With RPBE//r2SCAN+rVV10, we obtain for the reaction (O)2BCl* + H2O → (O)2B(OH)* + HCl (co-reactant's ligand exchange; following O-H* + BCl3 → O-BCl2* + HCl and then O-H* + O-BCl2* → (O)2BCl* + HCl; the grafted B is bonded to two O of the surface) on non-crystalline SiO2 bearing 4.1 surface OH groups per nm² (lateral cell size 1.45 nm²) (remark: not checked against measurements; one patch of a glass that a learned potential made) a ΔE_ads of the pre-reaction complex (negative when bound) of 0.37 eV, a final-state energy with the by-product desorbed, referenced to the isolated reactants of -0.26 eV, an E(separated products) − E(separated reactants) at the best site found of -0.61 eV, an energy of reaction with all products still adsorbed, relative to the isolated reactants of -0.24 eV and a desorption energy of the gas-phase product of -0.02 eV.